Computed values

LaSi2NbO8 [No. 82] / DFT (PBEsol) / volume: 10.6 Å3/atom
CdPb3Sn2Te6 [Pm], at 3 GPa / GAM / volume: 34.6 Å3/atom
In3B4P4As3 [R3m] / DFT (PBEsol) / volume: 16.8 Å3/atom
La3AsS2 [No. 71] / HSEsol / volume: 26.0 Å3/atom
Cd2HgZnSe4 [P-4m2] / Stillinger-Weber (force field) / volume: 26.5 Å3/atom
BeZnI3Br [No. 1] / HSE06+D3(BJ) / volume: 32.8 Å3/atom
LaYRh2 [No. 6] / DFT (PBEsol) / volume: 21.5 Å3/atom
BaAg2HfSe4 [I222] / r2SCAN-L / volume: 28.4 Å3/atom